{"compound": "GaF3(01-12) at its sixfold site", "system": "top Ga atom (originally bonded to 6 F) carrying 2 OCH3 (the surface has 2 F fewer), 2.01 nm² cell", "method": "r2SCAN+rVV10", "remark": "a state may be metastable", "Bader partial charge on the gallium atom [e]": 2.16, "total net charge on the ligands (Bader) [e]": -1.18, "outward displacement of the Ga atom [Å]": 0.11, "shortest gallium–surface bond length [Å]": 1.98, "number of bonds still linking the Ga atom to the surface": 3}